compound  system  method  remark  result
gaseous AlMe2(Me-amd)  name: (N,N'-dimethylacetamidinato)dimethylaluminium  G0W0@ωB97X-D3(BJ)//ωB97X-D3(BJ)  not checked against measurements  binding energy of occupied level 8 (counted from the highest, with levels of like energy grouped) 13.2 eV; binding energy of occupied level 9 (counted from the highest, with levels of like energy grouped) 14.0 eV; binding energy of occupied level 10 (counted from the highest, with levels of like energy grouped) 14.4 eV; binding energy of occupied level 11 (counted from the highest, with levels of like energy grouped) 14.7 eV; binding energy of occupied level 12 (counted from the highest, with levels of like energy grouped) 15.0 eV; binding energy of occupied level 13 (counted from the highest, with levels of like energy grouped) 16.0 eV
a-In2O3  In atom (bonded to 5 O and 1 H; to 5 O without the defect; 2.38 Å from the defect) at an O vacancy holding one H (charge -1; as H on metal; the missing O was bonded to 3 In; nearest metals In at 1.7 Å, In at 1.9 Å, In at 2.2 Å, In at 3.3 Å and In at 3.7 Å)  LAK on r2SCAN geometries  such values missed their lab check, which had only other elements; a learned potential made the glass; the structure isn't a minimum in HSE06; it may ionize in a larger cell; metals trap two of the electrons, and in HSE06 such forms are almost never as stable as charge +1  quadrupole coupling C_Q of ¹¹⁵In 261 MHz
gas-phase protolytic ligand exchange between TaCl5 and CH3C(O)OH forming Ta(CH3C(O)O)Cl4 and HCl  -  PW6B95-D3(BJ)//ωB97X-D3(BJ)  the same calculation in ωB97M-V missed its lab check on activation energies; part of the path wasn't followed, so the barrier may be higher  activation enthalpy at 298 K (from separated reactants, singlet path) -5.1 kJ/mol
bare Si(111), with adatoms and rest atoms (2×2)  surface Si atom (bonded to 2 Si, and to C of the adsorbate; 0.3 Å above the adsorbate-free surface's top heavy atom) beside intact adsorbed pyridine, coverage 0.65 per nm²  PBEsol ΔSCF on r2SCAN+rVV10 geometries  the real surface's full reconstruction is left out  core-level Si 2p3/2 binding energy (from the vacuum level of the adsorbate-free surface, calibrated to one measured line) 104.50 eV; core-level Si 2p3/2 binding-energy shift (relative to the substrate's own line) 0.28 eV
monoclinic zirconium(IV) oxide  Al_{Zr}–Ga_{Zr} pair, defect charge of -2  DFT (r2SCAN)  -  Bader charge of Zr (one atom 4.2 Å from the defect's centre) 2.65 e; Bader charge of O (one atom 4.4 Å from the defect's centre) -1.32 e
monoclinic HfO2(-111) hydroxylated with 2.3 terminal OH, 2.3 bridging OH and 2.3 H2O per nm²  etch step *Hf + *OH + HF(g) + NH3(g) → *Hf-F + H2O(g) + NH3(g) (HF turning OH into H2O, with NH3 as the proton's relay), 1.31 nm² surface cell  HSE06-D3(BJ)//r2SCAN+rVV10  not checked against measurements; a higher saddle may lie on the way; the saddle covers only a later part of the step  activation barrier (from the adsorbed state) 0.13 eV
the second intermediate in the aqueous cleavage of the Si-N bond of SiF3-N(CH3)2 (a cluster model of SiCN) by F⁻  3 further explicit waters, etchant at 1 mol/L, associative path; at this point: adduct  B3LYP-D4/C-PCM  -  Si-N distance (bond to the leaving group) 1.839 Å; Si-O distance (new bond) 1.961 Å; angle between the new bond and the bond to the leaving group 88 degrees
bond-breaking step that turns adsorbed SiF2I2 into adsorbed SiF2I plus iodine adatom on Co/Si-terminated CoSi2(110)  -  harmonic transition-state theory on rev-vdW-DF2  this method missed its lab check on barriers  log10 of the forward rate constant in s⁻¹ (200 °C) 11.1; log10 of the forward rate constant in s⁻¹ (300 °C) 11.3; log10 of the forward rate constant in s⁻¹ (400 °C) 11.5; log10 of the backward rate constant in s⁻¹ (300 °C, per site at unit coverages) -2.2; log10 of the reaction probability per collision from the gas (300 °C) 0.0
the reaction Ir(CO)* → Ir* + CO* on Si-terminated IrSi(011) (axes b < a < c) precovered with 15.3 Si per nm²  1.57 nm² cell  harmonic transition-state theory on optB88-vdW//rev-vdW-DF2  the same calculation in rev-vdW-DF2 missed its lab check on clean surfaces' barriers; the surface itself rearranges; the layer rearranges into a lower form than its reference; an adsorbed state may be short-lived; the barrier may be far too high, as the path may not begin at the reactant's lowest pose; the layer is metastable; only an estimate, as no saddle converged  log10 of the forward rate constant in s⁻¹ (200 °C) 6.0; log10 of the forward rate constant in s⁻¹ (300 °C) 7.2; log10 of the forward rate constant in s⁻¹ (400 °C) 8.0
reaction ZrBr4(g) + 13/6 [AlCl3]2(g) + 13/2 H2(g) → ZrAl3(s) + 4/3 AlBr3(g) + 13 HCl(g)  -  rev-vdW-DF2  this method missed its lab check, putting depositions too far uphill  electronic reaction energy 15.31 eV; reaction free energy with each gas at 1 bar (200 °C) 11.97 eV; reaction free energy with each gas at 1 bar (300 °C) 11.28 eV; reaction free energy with each gas at 1 bar (400 °C) 10.61 eV
a-Ga2O3  metal atom (of those within 4 Å) whose 1s level changes most at interstitial H (charge +1)  LAK ΔSCF on r2SCAN geometries  not checked against measurements; a learned potential made the glass; without the cell's charged background, about 0.2 eV higher per unit of positive charge; some sites include a lasting rearrangement of the glass  core-level Ga 2p binding-energy shift (relative to its element's mean in the defect-free film, mean over 31 sites where that is Ga) 0.28 eV; core-level Ga 2p binding-energy shift (relative to its element's mean in the defect-free film, lowest of 31 sites where that is Ga) -0.39 eV; core-level Ga 2p binding-energy shift (relative to its element's mean in the defect-free film, highest of 31 sites where that is Ga) 0.79 eV; core-level Ga 2p binding-energy shift (relative to its element's mean in the defect-free film, mean over the 14 sites where it's bonded to 4 O) 0.39 eV; core-level Ga 2p binding-energy shift (relative to its element's mean in the defect-free film, mean over the 14 sites where it's bonded to 5 O) 0.24 eV; core-level Ga 2p binding-energy shift (relative to its element's mean in the defect-free film, mean over the 3 sites where it's bonded to 6 O) -0.05 eV
the reactant complex of the gas-phase ligand exchange Zr(N(CH3)2)4 + SiH2Cl2 → Zr(N(CH3)2)3Cl + SiH2ClN(CH3)2  singlet  ωB97X-D3(BJ)  -  Zr-N distance (bond that the reaction breaks) 2.36 Å; Zr-N Mayer bond order (bond that the reaction breaks) 0.33; Si-Cl distance (bond that the reaction breaks) 2.10 Å; Si-Cl Mayer bond order (bond that the reaction breaks) 1.01; Zr-Cl distance (bond that the reaction forms) 3.01 Å; Zr-Cl Mayer bond order (bond that the reaction forms) 0.27